Compound & Symmetry & Case & Theory & Remark & Result \\
\hline
Cs2Rb3OsO6 & C2/m & 189Os Mössbauer spectrum & DFT (r2SCAN) & - & quadrupole coupling (Os) 14.25 mm/s; field gradient Vzz (Os) 20.0 ×10²¹ V/m²; field gradient's asymmetry (Os) 0.11 \\
Cm4Po3S4 & C2/m & - & r²SCAN+rVV10 shifted to the HSE06 gap & - & refractive index at 589 nm 3.46 \\
BaHf$_{2}$O$_{5}$ & C2/m, no. 12 & $\mathrm{Nb_{Hf}}$ defect, on the 4i (0.46, 0, 0.29) site & r²SCAN with HSE06 band edges & - & emission width at 300 K (hole capture at charge 0) 0.73 eV \\
BaBi$_{2}$O$_{5}$ & Cmcm, no. 63 & - & r²SCAN with spin–orbit coupling & The undoped crystal's own electrons and holes change the coefficient by 10 μV/K or more up to 10²⁰ per cm³ at 300 K, up to 10²¹ at 600 K and up to 10²¹ at 900 K, and the second set's often at heavier doping and lower temperature too. Those values, of which some even have their sign reversed, hang on the overlap, and on giving electrons and holes the same relaxation time. r2SCAN can close a real gap. HSE06 gives these bands no gap & undoped Seebeck coefficient (900 K) -8 μV/K \\